When the (110) InOPr3 surface (Pm-3m) (PrInO-terminated, with 2 Pr beneath) is calculated with r2SCAN meta-GGA, the work function Φ is 2.78 eV.